Ca₃Ag₂ZnPb₃ (space group P6̄m2) by r²SCAN => calculated density 7.25 g/cm^3, decomposition energy (negative if stable) 57 meV/atom, E_coh per atom 2.86 eV atom⁻¹, N(E_F) 0.35 per eV per atom
Sc₂CF₂ (space group P3̄m1) by HSE06 => calculated lowest direct bandgap 2.37 eV
Ca3Pd2PtP3 (space group P-62m) by r²SCAN => atomic volume 19.9 A^3/atom
Li₂BeO₂ (space group P3̄m1), gap: G0W0 by the Bethe-Salpeter equation (on r2SCAN's bands) => BSE-calculated electron–hole binding energy of the lowest-lying spin-singlet exciton 0.786 eV, first bright exciton energy above S_1 0.000 meV, total oscillator strength of the lowest bright exciton 7.05 per nm³, oscillator strength of the first bright exciton along its strongest polarization direction 21.1 per nm³, singlet–triplet energy gap ΔE_ST 217.4 meV
Li₂NiSi (space group R3̄m) by r2SCAN, from the optical spectrum => intraband plasma frequency 5.27 eV
Pb₂SiO₄ (space group R3) by DD-r2SCANH with spin-orbit coupling => lowest direct band-to-band transition energy minus band gap in DD-r2SCANH 0.00 eV
CdV2O6 (space group C2/m) by PBE0 => calculated lowest direct bandgap 5.07 eV, calculated density 3.97 g/cm^3 [expt.: density = 4280 kg/m³]
MgGaF₅ (space group C222₁) by r2SCAN+rVV10 => atomic volume 10.8 A^3/atom
Li2Cu3Be (space group P4/mmm) by PBEsol with the coupling to phonons => Sommerfeld coefficient 5.82 mJ/(mol K²)
CsRbSe (space group P4/nmm) by a thermal average over PBEsol's bands (fitted to HSE06's) => n-type conductivity effective mass from HSE06 bands 0.298 m0
LiYSe₂ (space group Cm) by r²SCAN => atomic volume 23.3 A^3/atom
Rb₂AgBiCl₆ (space group Fm3̄m) by a calculation of effective masses (r2SCAN on HSE06+D3's structure, without spin-orbit coupling) => average effective mass of holes with the r²SCAN functional 0.45 m0, electron DOS mass 0.97 m0, electron effective mass in the lightest direction 0.39 m0, m*_e along the heaviest axis 0.39 m0, energy separation to the next conduction band at the CBM 2.08 eV, m*_DOS,h 1.14 m0